crystal & space group & case & method & remark & result \\
\hline
monoclinic zirconium(IV) oxide & P2₁/c & Ta_{Zr}–Hᵢ, lowest-energy structure taken separately for each charge & r2SCAN & not checked against measurements & lowest eigenvalue of the elastic dipole tensor in charge state 0 (positive for lattice expansion) -6.1 eV; P2 (q = 0), elastic dipole tensor eigenvalue with P1 ≤ P2 ≤ P3 (positive for expansion) -2.2 eV; P1 in the 0 charge state (elastic dipole principal values ordered P1 ≥ P2 ≥ P3, positive for dilatation of the crystal) -1.4 eV \\
β-trisilicon tetranitride & - & Mg_{Si}–Si_{N}, lowest-energy structure taken separately for each charge & HSE06 & the supercell may bias an open shell's anisotropy; not checked against measurements & lowest eigenvalue of the elastic dipole tensor in charge state 0 (positive for lattice expansion) -2.2 eV; P2 (q = 0), elastic dipole tensor eigenvalue with P1 ≤ P2 ≤ P3 (positive for expansion) 11.8 eV; P1 in the 0 charge state (elastic dipole principal values ordered P1 ≥ P2 ≥ P3, positive for dilatation of the crystal) 21.7 eV \\
GaN (gallium mononitride) & - & Mn_{Ga}–V_{N}, lowest-energy structure taken separately for each charge & HSE06 & not checked against measurements & lowest eigenvalue of the elastic dipole tensor in charge state +1, with the Fermi level at the VBM (positive for lattice expansion) -8.0 eV; intermediate principal value of the elastic dipole tensor (positive = expansive) for charge state +1, Fermi level at the VBM 2.5 eV; highest elastic dipole principal value for the defect with charge +1, Fermi level at the top of the valence band (expansion positive) 3.0 eV \\
Si (elemental silicon) & - & S_{Si}–S_{Si}, lowest-energy structure taken separately for each charge & r2SCAN & - & lowest eigenvalue of the elastic dipole tensor in charge state 0 (positive for lattice expansion) -3.5 eV; P2 (q = 0), elastic dipole tensor eigenvalue with P1 ≤ P2 ≤ P3 (positive for expansion) -3.5 eV; P1 in the 0 charge state (elastic dipole principal values ordered P1 ≥ P2 ≥ P3, positive for dilatation of the crystal) 3.7 eV \\